First-principles data

compound & symmetry & case & method & remark & result \\
\hline
outward diffusion of N at the Al/Ni-terminated NiAl(110) surface & - & the most weakly bound atom of an adsorbed layer of 5.7 N atoms/nm² (4 per cell), with the others left on the surface, from its most stable site 2.15 to 4.3 Å deep to that up to 2.15 Å deep & r2SCAN+rVV10 on rescaled rev-vdW-DF2 geometries & not checked against measurements & overall barrier (without zero-point energy) 0.07 eV \\
amorphous Ta2O5 with an areal OH density of 4.7 groups/nm² & - & reaction O-Ta(NMe2)4* + H2O → O-Ta(NMe2)3(OH)* + HNMe2 (co-reactant's ligand exchange; following O-H* + Ta(NMe2)5 → O-Ta(NMe2)4* + HNMe2; the grafted Ta is bonded to one O and one OH of the surface), cell cross-section 1.27 nm² parallel to the surface & HSE06-D3(BJ)//r2SCAN+rVV10 & r2SCAN+rVV10 missed its lab check on barriers; a barrierless path may exist; one patch of a glass that a learned potential made & activation barrier (from the adsorbed state) 0.04 eV; transition-state energy (relative to the separated reactants) -0.06 eV; reverse barrier (from the adsorbed products) 0.76 eV \\
Rh(acac)(cod) adsorbed on Rh(211) precovered with 7.9 O per nm² & - & 1.78 nm² cell, acac: acetylacetonate, cod: 1,5-cyclooctadiene & RPBE//rev-vdW-DF2 & the same calculation in rev-vdW-DF2 missed its lab check on clean surfaces; the surface itself rearranges; the clean surface was searched harder than the layer; it binds differently on the clean surface & change in adsorption energy from the clean surface (positive if weaker) 0.59 eV \\
OsAl & Pm-3m & Ar trapped at a vacancy of Al, Ar next to 7 Al and 4 Os, one Os atom moved from its own site to a site of Al & r2SCAN+rVV10 on rescaled r2SCAN geometries & not checked against measurements; the small cell strains the interstitial, raising its energy; the lone vacancy reconstructs, with one Os atom moved from its own site to a site of Al & binding energy of interstitial Ar to the vacancy (positive if they attract, without zero-point energy) 6.41 eV; binding energy of interstitial Ar to the vacancy (positive if they attract, with zero-point energy from r2SCAN) 6.42 eV \\
first transition state for H3PO4-assisted hydrolysis of the Si–N bond in Si(NH2)3-NHBH2 (SiBN cluster model) in aqueous solution & - & 3 further explicit waters, etchant at 1 mol/L, associative path; at this point: Si-O forms & B3LYP-D4/C-PCM & - & Si-N distance (bond to the leaving group) 1.721 Å; magnitude of the imaginary frequency 38 cm-1; Si-O distance (forming bond) 3.209 Å; angle between the forming bond and the bond to the leaving group 84 degrees \\
a-In–Ga–Zn–O with cation ratio In:Ga:Zn = 3:2:1 & - & O atom (bonded to 3 In and 1 Zn; 3.17 Å from the defect) at an O vacancy holding one H (charge +1; as H on metal; the missing O was bonded to 2 In and 1 Ga; nearest metals Ga at 1.8 Å, In at 2.2 Å, In at 2.3 Å, In at 3.6 Å and Ga at 3.7 Å) & r2SCAN meta-GGA & not checked against measurements; a learned potential made the glass; without the cell's charged background, about 0.2 eV higher per unit of positive charge; with the core hole its sign may differ & initial-state O 1s binding-energy shift (relative to its element's mean in the defect-free film) -0.27 eV; initial-state O 1s binding-energy shift (relative to the same atom without the defect) 0.15 eV \\
I adsorbed on the Ru(0001) surface with 1.9 preadsorbed EtCp ligands per nm² & - & 1.59 nm² of surface per periodic cell & rev-vdW-DF2 & - & net Bader charge on the adsorbate -0.25 e; work function change on adsorption -0.06 eV; highest harmonic wavenumber of the adsorbate 117 cm-1 \\
a 4-atom Ta cluster on α-cristobalite SiO2(101) with 2.4 OSiMe3 and 2.4 OH per nm² & - & unreacted with the surface & rev-vdW-DF2 & the same calculation in r2SCAN+rVV10 missed its lab check; may include a change of the surface itself; an atom lies within the surface; the two forms lie at unlike depths, so it's no preference of shape; rests on an intact structure that is metastable against reacting with the surface; the flat form isn't level & energy of the heaped or upright form less the flat-lying form -0.83 eV \\
β-Si3N4(0001) (NH2: 6.0 nm⁻², NH: 6.0 nm⁻²) & - & band of the wag of NH2 bonded to Hf and Si (mixed with the twist of NH2 bonded to Hf and Si; the 2nd highest in wavenumber of 4 such; one mode per cell) at the reacting site after the step N-H* + HfBr4 → N-HfBr3* + HBr, cell covering 1.5 square nanometres & r2SCAN+rVV10 & not checked against measurements; the product may have lower forms & infrared intensity (per cell, field normal to the surface) 1.5 km/mol \\
crystalline germanium (Fd-3m) doped to 1.4×10²¹ cm⁻³ with substitutional magnesium (3.12 atomic percent) & - & periodically repeated neutral dopants, lattice constants fixed at the undoped r2SCAN values, no SOC, L-point conduction band edge & r2SCAN meta-GGA & the same calculation in HSE06 missed its lab check & rise of the absorption edge (undoped host with as many holes in rigid bands) 1.310 eV; optical effective mass (undoped host with as many holes in rigid bands) 0.359 m_e; unscreened plasma energy (undoped host with as many holes in rigid bands) 3.24 eV \\
Th_Ir at the fcc Ir Σ9 (221)[1-10] symmetric tilt grain boundary & - & one Th atom per 0.45 nm² of GB area, tension normal to the GB at 0 K, lateral lattice parameters fixed, 76-site bicrystal, minimum width 5.4 Å, GB spacing 13 Å & GGA-PBEsol & not checked against measurements; the boundary with Th gave way in part first, so it may depend much on the loading steps & change in the ideal tensile strength from the clean boundary's -33.8 % \\
gas-phase reaction between RuOF4 and HF yielding the addition product Ru(OH)F5 & - & - & transition-state theory with Eckart tunneling on PBE0-D3(BJ)//ωB97X-D3(BJ) & not checked against measurements; spin-contaminated; needs a change of spin, so may be far slower; another path, which needs no crossing of spins, may set the rate; may be far slower at low pressure & log10 of the rate constant in cm³ molecule⁻¹ s⁻¹ (100 °C, triplet path, high-pressure limit) -27.4; log10 of the rate constant in cm³ molecule⁻¹ s⁻¹ (200 °C, triplet path, high-pressure limit) -24.2; log10 of the rate constant in cm³ molecule⁻¹ s⁻¹ (300 °C, triplet path, high-pressure limit) -22.0; log10 of the rate constant in cm³ molecule⁻¹ s⁻¹ (400 °C, triplet path, high-pressure limit) -20.5 \\
N diffusion along the coincidence interface of Mo(110) with N-terminated wurtzite AlN(000-1) & - & 6:5 supercell match, relative rotation 19.5°, with the strain (1.4% and -0.6%) applied to AlN & r2SCAN meta-GGA & this method missed its lab check; an idealized interface & migration barrier of the interstitial N (along [-111]) 1.92 eV; migration barrier of the interstitial N (along [1-12]) 1.94 eV \\
polar orthorhombic (Pca21) Hf0.5Zr0.5O2 with Sn on 6.25% of the cation sites & - & uniform switching with polar-spacer interchange, (111) film, ε_biax = 0%, one quasirandom Hf15Zr15Sn2O64 cell & DFT-LDA & not checked against measurements & energy of the reversed state relative to the start, with the dopants left in place 0.1 meV per formula unit; spontaneous polarization (half the charge switched along c) 55.4 μC/cm² \\
the gas-phase addition Nb((CH3)3CN)(N(CH3)2)3 + BH3 → NbH(BH2NC(CH3)3)(N(CH3)2)3 & - & - & transition-state theory with Eckart tunneling on PW6B95-D3(BJ)//ωB97X-D3(BJ) & not checked against measurements; in ωB97M-V at 300 °C it's limited by collisions, so only an upper bound; part of the path wasn't followed, so the barrier may be higher; a lower saddle may exist; overstated, as the saddle lies below the reactants; may be far slower at low pressure; the pair may be trapped as a complex & log10 of the rate constant in cm³ molecule⁻¹ s⁻¹ (100 °C, high-pressure limit) -9.2; log10 of the rate constant in cm³ molecule⁻¹ s⁻¹ (200 °C, high-pressure limit) -9.2; log10 of the rate constant in cm³ molecule⁻¹ s⁻¹ (300 °C, high-pressure limit) -9.1; log10 of the rate constant in cm³ molecule⁻¹ s⁻¹ (400 °C, high-pressure limit) -9.1 \\
the transition state of the gas-phase protolysis W(CH3O)Cl4 + CH3OH → W(CH3O)2Cl3 + HCl & - & doublet path & ωB97X-D3(BJ) & - & W-Cl distance (breaking bond) 2.66 Å; W-Cl Mayer bond order (breaking bond) 0.43; H-O distance (breaking bond) 1.43 Å; H-O Mayer bond order (breaking bond) 0.21; W-O distance (forming bond) 1.95 Å; W-O Mayer bond order (forming bond) 0.86 \\
amorphous In-Ga oxide (In:Ga = 2:1) & - & O atom (bonded to 3 In and 1 Ga; 2.92 Å from the defect) at an O vacancy (charge 0; the missing O was bonded to 1 In and 2 Ga; nearest metals Ga at 1.7 Å, Ga at 2.0 Å, In at 2.4 Å, In at 2.9 Å and Ga at 3.7 Å) & r2SCAN meta-GGA & such values missed their lab check; a learned potential made the glass; it may ionize in a larger cell & quadrupole coupling C_Q of ¹⁷O 3.27 MHz; field-gradient asymmetry η 0.86 \\
H_i near the a-La2O3/a-SiO2 interface & - & 1.8 Å from interface 2 in a-La2O3, bonded to 1 O for q = +1 and to 3 La for q = -1 & HSE06 hybrid DFT & one site in one model & net spin moment (charge state +1) 0.00 μB; length of the H atom's shortest bond, to O (charge state +1) 0.960 Å; intrinsic atomic orbital (IAO) charge of the H atom (charge state +1) 0.35 e \\
a-In–Ga–Zn–O with cation ratio In:Ga:Zn = 2:1:3 & - & Zn atom (bonded to 4 O; 3.35 Å from the defect) at an O vacancy holding one H (charge +1; as H on metal; the missing O was bonded to 3 In; nearest metals In at 2.1 Å, In at 2.2 Å, In at 2.6 Å, Ga at 2.7 Å and Ga at 3.2 Å) & HSE06 on r2SCAN geometries & such values missed their lab check; a learned potential made the glass & quadrupole coupling C_Q of ⁶⁷Zn 23.1 MHz \\
one Re atom on free-standing monolayer 1T-SnS2 with one S vacancy in the upper face & - & - & r2SCAN+rVV10 & this method missed its lab check & energy relative to the free atom (at the transition state for passing through) -4.09 eV; energy relative to bulk Re (at the transition state for passing through) 3.87 eV; energy relative to an adatom on the pristine sheet (at the transition state for passing through) 0.63 eV \\
4H-silicon carbide & - & complex formed by a Ge dopant on a Si site and an Al dopant on a Si site (Ge_{Si}–Al_{Si}), 4H polytype, charge 0, spin 1/2, on the hexagonal site of Si and the hexagonal site of Si, about C1 symmetry, nucleus: Ge with 4 C at 1.95 to 1.98 Å, part of the defect, 4.84 Å from the atom with the most spin & DD-PBE0 on HSE06 geometries & probably depends on the cell's size; the isotropic part lacks core polarization & isotropic ⁷³Ge hyperfine coupling a 9.00 MHz; axial ⁷³Ge hyperfine coupling b (A∥ = a + 2b) -1.57 MHz \\
Si(110), with one F on each top Si atom & - & etch step (*Si)(*SiF)2SiF + H2O(g) → (*Si)(*SiF)2Si(OH) + HF(g) (H2O replacing F), 1.25 nm² cell & HSE06-D3(BJ)//r2SCAN+rVV10 & not checked against measurements; includes a rearrangement after desorption & desorption energy of the gaseous product -0.28 eV \\
bare tetragonal SrTiO3(001), SrO-ended & - & ordered monolayer of the carboxylic acid C7H6O2 (R-COOH → RCOO* + H*, R = phenyl, H* on a surface anion), coverage 4.95 molecules nm⁻², 3 per surface cell & rev-vdW-DF2 & - & mean number of bonds to the surface 3.33 per molecule; mean bond length from the molecule's O to the surface's Sr 2.70 Å \\
decomposition of HBr* to Br* and H* on the (10-12) surface of NbSi2, Si-terminated and precovered with 6.5 Br per nm² & - & 1.53 nm² of surface per periodic cell & r2SCAN+rVV10//rev-vdW-DF2 & the same calculation in rev-vdW-DF2 missed its lab check on clean surfaces' barriers; the surface itself rearranges & activation barrier from the adsorbed reactant 0.69 eV; reverse activation barrier from the separately adsorbed products 1.43 eV; energy of the transition state relative to the gas-phase reactant 0.41 eV \\
am-InGaZnO4 & - & Zn atom (with a share of the trapped electrons; neighbours O at 1.98, 2.01 and 2.10 Å; nearest metal Ga at 2.50 Å; 1.64 Å from the defect) at an O vacancy with one H 2.2 Å away (charge -1; as H on metal; the missing O was bonded to 1 Ga and 2 Zn; the metals nearest to the vacant site are Zn at 1.6 Å, Ga at 1.7 Å, Zn at 1.7 Å, Zn at 2.7 Å and Zn at 3.3 Å) & HSE06 on r2SCAN geometries & such values missed their lab check; a learned potential made the glass; it may ionize in a larger cell; metals trap two of the electrons, and in HSE06 such forms are almost never as stable as charge +1 & quadrupole coupling C_Q of ⁶⁷Zn 10.9 MHz; field-gradient asymmetry η 0.60 \\
a-In–Ga–Zn–O with cation ratio In:Ga:Zn = 2:1:2 & - & O atom (bonded to 1 Ga and 2 Zn; to 1 In, 1 Ga and 2 Zn without the defect; 3.09 Å from the defect) at an O vacancy holding two H (charge +2; as one H on metal and a hydroxyl; the missing O was bonded to 3 In and 1 Zn; nearest metals Zn at 1.9 Å, In at 2.1 Å, In at 2.2 Å, Ga at 3.7 Å and In at 3.8 Å) & r2SCAN meta-GGA & such values missed their lab check; a learned potential made the glass; the sign means little, as η is near 1 & quadrupole coupling C_Q of ¹⁷O -2.28 MHz; field-gradient asymmetry η 0.91 \\
SiH3Cl on the Si-terminated PtSi(011) surface (axes b < a < c) with a precoverage of 17.7 Pt per nm² & - & 1.58 nm² of surface per periodic cell & optB88-vdW//rev-vdW-DF2 & the same calculation in rev-vdW-DF2 missed its lab check on clean surfaces; an adsorbed state may be short-lived; it may split as it lands & adsorption energy (negative if bound) -0.64 eV \\
α-alumina & R-3c & complex formed by an Al vacancy and a Hf dopant on an Al site (V_{Al}–Hf_{Al}), charge +1, spin 3/2, about C1 symmetry, nucleus: O with 4 Al at 1.87 to 1.99 Å, 4.85 Å from the atom with the most spin & PBEsol on HSE06 geometries & the ground state is unsure & isotropic ¹⁷O hyperfine coupling a -6.93 MHz; axial ¹⁷O hyperfine coupling b (A∥ = a + 2b) -8.71 MHz; quadrupole coupling eQVzz/h of ¹⁷O 3.10 MHz; net spin on the atom (in its Voronoi cell) 0.159 electrons \\
adsorbed O atom on ZrSi2(021) with Si termination & - & with c < a < b, 1.6 oxygen atoms per square nanometre, most stable binding site & BEEF-vdW on rescaled rev-vdW-DF2 geometries & the same calculation in rev-vdW-DF2 missed its lab check on pure metals & adsorption energy (O taken from gaseous H2O minus H2, negative if exothermic) -1.39 eV \\
α-Ga2O3 (R-3c) doped with Cl on 4.17% of the O sites (2.6×10²¹ cm⁻³) & - & periodically repeated neutral dopants, lattice constants fixed at the undoped r2SCAN values, no SOC & TASK on r2SCAN geometries & not checked against measurements & Fermi level above the conduction band edge (undoped host with as many electrons in jellium) 1.740 eV \\
α-In2Se3-structured In2Te3 single layer & - & uniform switching path, fixed lattice constants & HSE06 on r2SCAN+rVV10 geometries & not checked against measurements; may be much lower on another path; not at this method's own saddle & switching barrier 99.98 meV per 5-atom cell \\
a-In–Ga–Zn–O with cation ratio In:Ga:Zn = 5:1:3 & - & O atom (bonded to 2 In and 1 Ga; 3.21 Å from the defect) at an O vacancy (charge 0; the missing O was bonded to 2 In, 1 Ga and 1 Zn; nearest metals In at 1.7 Å, In at 1.9 Å, Zn at 2.6 Å, Ga at 3.2 Å and Ga at 3.3 Å) & HSE06 on r2SCAN geometries & such values missed their lab check; a learned potential made the glass & quadrupole coupling C_Q of ¹⁷O -3.47 MHz \\